KCuMnF₆ (space group I4/mmm) / r2SCAN+U (remark: the magnetic order is undecided) / net spin moment 0.4 Bohr magnetons per atom
MoTe (space group P6₃/m) / r2SCAN+rVV10 / net spin moment 0.0 Bohr magnetons per atom
Rb₂TlAlF₆ (space group Fm3̄m) / HSE06 hybrid DFT / net spin moment 0.0 Bohr magnetons per atom
Ba₂CeTaO₆ (space group C2/m) / r2SCAN+U (remark: the magnetic order is undecided) / net spin moment 0.1 Bohr magnetons per atom
BeH(BH₄) (space group C2) / r2SCAN meta-GGA / net spin moment 0.0 Bohr magnetons per atom
Rb3NiO2(O2)2 (space group P-1) / r2SCAN+U / net spin moment 0.0 Bohr magnetons per atom
spinel CdCr₂O₄ / r2SCAN+U / net spin moment 0.9 Bohr magnetons per atom
CrVO4-type AlPO₄ / DFT (PBE) / net spin moment 0.0 Bohr magnetons per atom
Na5Mn4Fe2Sb6 (space group P1) / r2SCAN meta-GGA / net spin moment 0.0 Bohr magnetons per atom
RaO (space group P6₃/mmc) / r2SCAN meta-GGA / net spin moment 0.0 Bohr magnetons per atom
Ti2Be2Al (space group P4/mbm) / DFT (PBE) / net spin moment 0.0 Bohr magnetons per atom
K₃Mn₂P₂F (space group Imm2) / r2SCAN meta-GGA / net spin moment 0.0 Bohr magnetons per atom
ScZrAl₄ (space group P6₃mc) / r2SCAN meta-GGA / net spin moment 0.0 Bohr magnetons per atom
SrSiB₂O₆ (space group Ama2) / DFT (PBE) / net spin moment 0.0 Bohr magnetons per atom
Ti₃MnOs₃Ir (space group R3̄m) / r2SCAN meta-GGA / net spin moment 0.5 Bohr magnetons per atom
double perovskite Ba₂MgOsO₆ / r2SCAN meta-GGA / net spin moment 0.2 Bohr magnetons per atom
Cd₃AsI₃ (space group Pmm2) / r2SCAN+rVV10 / net spin moment 0.0 Bohr magnetons per atom
LiOsMoO₆ (space group P321) / r2SCAN meta-GGA / net spin moment 0.0 Bohr magnetons per atom
YScO₃ (space group Pnma) / r2SCANh / net spin moment 0.0 Bohr magnetons per atom
Cs₂MoO₃(SeO₃) (space group Pnma) / r2SCAN+U / net spin moment 0.0 Bohr magnetons per atom
NiAs-type FeS (space group P63/mmc) / r2SCAN meta-GGA / net spin moment 0.0 Bohr magnetons per atom
UNI (space group P4/nmm) / DFT (PBE) / net spin moment 0.7 Bohr magnetons per atom
NbFeGe (space group P6̄2m) / DFT (PBE) / net spin moment 0.0 Bohr magnetons per atom
Mn2B6O11 (space group P4bm) / r2SCAN+U / net spin moment 0.0 Bohr magnetons per atom
Sr₂BN₂I (space group P2₁/m) / r2SCAN meta-GGA / net spin moment 0.0 Bohr magnetons per atom
CoCrO(PO₄) (space group Pnma) / r2SCAN+U / net spin moment 0.0 Bohr magnetons per atom
Ce3PbB (space group Pm-3m) / DFT (PBE) / net spin moment 0.5 Bohr magnetons per atom
Ba₅Pb₃ (space group I4/mcm) / r2SCAN+rVV10 / net spin moment 0.0 Bohr magnetons per atom
La₃CoSb₄Te₂ (space group P4/nmm) / r2SCAN meta-GGA (remark: the magnetic order is undecided) / net spin moment 0.1 Bohr magnetons per atom
LiAgAl₂S₄ (space group I4̄) / DFT (PBE) / net spin moment 0.0 Bohr magnetons per atom
NaFeCl₄ (space group P2₁2₁2₁) / r2SCAN+rVV10 / net spin moment 0.0 Bohr magnetons per atom
KSnCl3 (space group P213) / r2SCAN+rVV10 / net spin moment 0.0 Bohr magnetons per atom